Compound	Symmetry	Case	Functional	Remark	Result
neutral Nb atom interacting with a neutral Tc atom in vacuum	-	vs. Ecm, classical scattering on the repulsive part of V(r), lowest state found	scalar-relativistic LDA	not checked against measurements	σm at 100 eV 4.26 Å²; σm at 300 eV 2.93 Å²; σm at 1000 eV 1.73 Å²; σm at 3000 eV 0.914 Å²
reaction [Al(H₂O)₆]³⁺ + Cl⁻ ⇌ [AlCl(H₂O)₅]²⁺ + H₂O in aqueous solution	-	-	DLPNO-CCSD(T)/CBS//B3LYP-D4 plus ωB97M-V/SMD solvation with no outer waters	the same calculation in ωB97M-V/SMD missed its lab check; the method's mean absolute error on like measurements is 9.5 log units	log K for binding at 25 °C 8.0
W-doped polar orthorhombic (Pca2_1) HfO₂ with W on 12.5% of the cation sites and compensating vacancies on 6.25% of the cation sites	-	zero stress, single Hf₂₆W₄O₆₄ SQS, homogeneous polarization switching via the tetragonal phase	r²SCAN	not checked against measurements; the tetragonal structure is distorted	energy barrier for polarization reversal 94.2 meV per formula unit; energy of the switched state referenced to the as-built state, dopants staying on the same sites 54.8 meV per formula unit; Ps along c (ΔP/2) 47.4 μC/cm2
Langmuir–Hinshelwood step MoCl* + H* → Mo* + HCl* on Si-terminated Mo₅Si₃(110)	-	-	rev-vdW-DF2	this method missed its lab check; the saddle is mainly another motion than the bond's breaking	E_act vs. separately adsorbed reactants 2.51 eV
gaseous Pd(allyl)	-	name: (allyl)palladium	CCSD(T)//ωB97X-D3(BJ)	not checked against measurements; spin-contaminated; lacks the spin-orbit correction	E(neutral) − E(anion) with both at the neutral equilibrium geometry 0.41 eV
wurtzite Ga0.75Sc0.25N with In on 8.33% of the cation sites	-	stress-free, one quasi-random Ga32Sc12In4N48 cell, uniform polarization reversal through the layered hexagonal structure	LDA	not checked against measurements	energy barrier for polarization reversal 245.9 meV per formula unit; energy of the switched state referenced to the as-built state, dopants staying on the same sites 5.6 meV per formula unit; Ps along c (ΔP/2) 121.8 μC/cm2
HF-induced Si–O bond scission in Si(CH₃)₂F–OSiH₃ (low-k OSG cluster model) in water	-	associative attack at 1 molar etchant, with 3 more water molecules included explicitly	r²SCAN-D4/SMD//B3LYP-D4	this method missed its lab check; the change with temperature is unreliable	per-bond log10 TST rate (rate in s⁻¹) for 1 M etchant at T = 80 °C 1.9
reaction cyclo[CCCHCHCH]* → CCHCHCHC* on Mo/Si-terminated tetragonal MoSi2(110)	-	-	harmonic transition-state theory on optB88-vdW//rev-vdW-DF2	the same calculation in rev-vdW-DF2 missed its lab check on barriers; a much lower path may exist	log10 of the rate constant of the forward reaction in s⁻¹ at 200 °C -4.3; log10 of the rate constant of the forward reaction in s⁻¹ at 300 °C -0.9; log10 of the rate constant of the forward reaction in s⁻¹ at 400 °C 1.4; lg(k_rev/s⁻¹) at 300 °C 1.3
gas-phase reaction SnBr4 + NH3 → SnBr3(NH2) + HBr	-	-	ωB97M(2)//PBE0-D3(BJ)	not checked against measurements; the saddle lies below the separated products; the barrier from the reactants' complex may be much higher	ΔH^‡ at 298 K for one step, referenced to isolated reactants 74.1 kJ/mol
Ru2Al3	I4/mmm	Cu on Al's site, the 4e Al site	PBEsol	not checked against measurements	relative formation energy of Cu (most stable site = 0) under extreme Ru-rich conditions, at which a native defect forms at no energy cost 0.00 eV; relative formation energy of Cu (most stable site = 0) under extreme Al-rich conditions, at which a native defect forms at no energy cost 1.96 eV; formation energy relative to the most stable Cu site, at the midpoint of the chemical potential range 0.14 eV
amorphous phase of In-Ga-Zn-O with 1:2:1 cation stoichiometry	-	O atom (bonded to 1 In, 1 Ga and 1 Zn; 3.16 Å from the defect) at interstitial H (charge -1; as a hydroxyl; nearest metals Ga at 2.5 Å, Ga at 2.6 Å, Zn at 2.6 Å, In at 2.8 Å and Ga at 2.8 Å)	HSE06 on r²SCAN geometries	such values missed their lab check; a learned potential made the glass; it may ionize in a larger cell; metals trap two of the electrons, and in HSE06 such forms are almost never as stable as charge +1; the sign means little, as η is near 1	nuclear quadrupole coupling constant C_Q of ¹⁷O 4.35 MHz
the reaction cyclo[CH2CH2CH2CH2CHCH]* → cyclo[CH2CH2CH2CHCHCH]* + H* on W(110)	-	-	rev-vdW-DF2	this method missed its lab check	barrier height from the adsorbed reactant to the transition state 0.22 eV; transition-state energy relative to the gas-phase reactant -1.63 eV
t-phase HfO₂ (P42/nmc) with 6.25% Mg (cation-site basis) and 3.12% compensating O vacancies (O-site basis)	-	stress-free, Hf₃₀Mg₂O₆₂ SQS supercell, one configuration	r²SCAN+rVV10	the tetragonal cell is distorted, and is tetragonal only on average	average Bader charge per Mg atom 1.77 e; average Bader charge per Hf atom 2.73 e; average Bader charge per O atom -1.38 e
gaseous Al(C2H5)I2	-	-	PBE0-D3(BJ)	-	molecular dipole 1.84 D; ε_HOMO -7.60 eV; computed HOMO-LUMO gap 6.15 eV; zero-point energy (ZPE) 175.1 kJ/mol; standard molar entropy S°_m(298 K) 403 J/(mol K)
gas-phase ion-pair formation e⁻ + HfCl4(NCMe) → HfCl3(NCMe)⁺ + Cl⁻ + e⁻	-	NCMe: acetonitrile	PBE0-D3(BJ)//ωB97X-D3(BJ)	not checked against measurements	thermochemical threshold at 0 K 6.96 eV
amorphous HfO₂ with 6.7 OH groups/nm²	-	S atom (bonded to H and C, and to Hf of the surface) of intact adsorbed MeSH, coverage 0.84 × 10¹⁴ cm⁻²	PBEsol ΔSCF on r²SCAN+rVV10 geometries	its lab check passed, but had no case like this; one small patch, and a learned potential made the glass	S 2p3/2 binding energy (referenced to the vacuum level of the adsorbate-free surface, calibrated to one measured line) 168.40 eV